Crystal  Space group  Functional  Result
Rh₂PtCuAl₄  R-3m  PBEsol  formation energy -0.8 eV/atom
Co₂Pd₃Pt₃  Fmmm  PBEsol  Poisson's ratio (Hill average) 0.323; longitudinal speed of sound in a polycrystal 4.852 km/s; transverse speed of sound in a polycrystal 2.479 km/s; elastic Debye temperature 344.2 K